Simulation summary

Q: What does RPBE//r²SCAN+rVV10 give for the removal of one surface atom as AlH3(g) on aluminum (111) surface, bare before adsorption, with 21.8 × 10¹⁴ H atoms/cm² adsorbed (0.83 nm² supercell) (remark: not checked against measurements; a rebuilt layer, which a real surface needn't reach; an upper bound)?
A: The removal energy (at the easiest site found, with any ligands taken from the surface) is 1.41 eV.

Task: estimate the r2SCAN result for A15 Mo$_{3}$Ge (remark: not checked against measurements).
Answer: electron-phonon coupling constant λ 0.487, transport electron-phonon coupling constant λ_tr 0.470 and logarithmic average phonon energy ω_log 22.6 meV
Experiment gives it an electron–phonon coupling constant of 0.46 (A15, by McMillan's formula, disordered sample, residual resistivity about 45 uohm cm, mu*=0.1).

Task: estimate the optB88-vdW//rev-vdW-DF2 result for the SiH$_{3}$N(CH$_{3}$)$_{2}$* → SiH$_{2}$N(CH$_{3}$)$_{2}$* + H* step on the Si-terminated RhSi(011) slab (MnP prototype, axes b < a < c) (remark: not checked against measurements).
Answer: reaction energy (each species adsorbed separately) -0.88 eV

Q: What does PBEsol give for Y,Ta-codoped polar orthorhombic ZrO$_{2}$ (Pca2₁) with 6.25% Y and 6.25% Ta on the cation sites (single-domain (001) epitaxial film at -2% in-plane biaxial strain, single Zr$_{28}$Y$_{2}$Ta$_{2}$O$_{64}$ SQS, 1 ∥ long axis, 3 ∥ polarization defined relative to the fluorite phase) (remark: not checked against measurements)?
A: The elastic constant C11 is 424 GPa, the elastic constant C22 is 379 GPa, the elastic constant C33 is 388 GPa, the elastic constant C23 is 145 GPa, the elastic constant C13 is 138 GPa and the elastic constant C12 is 192 GPa.

Q: What does HISS give for Cl on O's site in amorphous In-Ga-Zn oxide (In:Ga:Zn = 2:2:1) (at an O site originally bonded to In at 2.04 Å, In at 2.06 Å, In at 2.07 Å) (remark: a learned potential made the glass; not checked against measurements; one site in one model)?
A: The transition level below conduction band (+1/-1) is -0.26 eV.

Task: estimate the LDA on r²SCAN+rVV10 geometries result for a head-to-tail 90° (011) domain wall in Pca2_1 HfO$_{2}$ containing the Y_Hf–V_O defect complex (a twin that exchanges b and c, by the operation (a,c,b), charge +1, defect at (0.5, 0, 0.5) and (0.25, -0.25, 0.75) of the non-polar parent's cell, 3-fold O site, one defect per 74 Å² of wall) (remark: not checked against measurements; the periodic cell distorts the wall's potential step; the wall slides freely from some places; uncorrected for its images' field, which can attract the wall).
Answer: binding energy to the wall (positive if they attract) 0.946 eV

Task: estimate the HSE06 (relaxed in HSE06) result for N on O's site in amorphous InGaZnO4 (at an O site originally bonded to Ga at 1.85 Å, Zn at 2.05 Å, In at 2.16 Å, In at 2.55 Å) (remark: a learned potential made the glass; not checked against measurements, and a related check on crystals missed; one site in one model).
Answer: reaction energy of filling the O vacancy (negative if favourable) (from ½N2, charge 0 when empty and -1 when filled, Fermi level at the conduction band minimum) -0.04 eV and reaction energy of filling the O vacancy (negative if favourable) (from ½N2, charge +2 when empty and -1 when filled, Fermi level at the conduction band minimum) -0.08 eV

Q: What does r²SCAN-D4/SMD//B3LYP-D4 with 12 explicit outer waters give for the substitution step from [VO$_{2}$(OH)$_{2}$]⁻ to [VO$_{2}$(H$_{2}$PO$_{4}$)(OH)]⁻ in water (H$_{3}$PO$_{4}$ consumed, H$_{2}$O released) (ligand, in any protonation state: phosphate) (remark: not checked against measurements, and ωB97M-V/SMD's mean absolute error on binding constants is 1.8 log units)?
A: The log10 of the equilibrium constant at 25 °C is 1.3.